diamond (carbon), Be_C-Sn_C complex, charge +1, spin 1/2, about Cs symmetry, nucleus: C with 4 C at 1.50 to 1.55 Å, 1.5 Å from the atom with the most spin, mean of 2 alike | r²SCAN on HSE06 geometries (remark: in a test radical the isotropic part was over 25% off the all-electron value) | isotropic ¹³C hyperfine coupling a: -6.30 MHz | axial ¹³C hyperfine coupling b (A∥ = a + 2b): 1.27 MHz
4H-carborundum, F_C-Ge_Si complex, 4H polytype, charge 0, spin 1/2, on the hexagonal site of Si and the quasi-cubic site of C, about C1 symmetry, nucleus: C with 4 Si at 1.83 to 1.89 Å, 1.83 Å from the atom with the most spin | HSE06 | isotropic ¹³C hyperfine coupling a: 24.7 MHz | axial ¹³C hyperfine coupling b (A∥ = a + 2b): 2.27 MHz | net spin on the atom (in its Voronoi cell): 0.031 electrons | net s spin on the atom (in its PAW sphere): 0.003 electrons | net p spin on the atom (in its PAW sphere): 0.003 electrons